Within DFT (r2SCAN), a substitutional Rb impurity at the K site in CoK₂S₂ (Ibam) (1 in every 12 substituted) (remark: not the ground state) is found to have a total spin magnetic moment of the cell of 18 Bohr magnetons and a maximum local spin moment of 2.426 Bohr magnetons.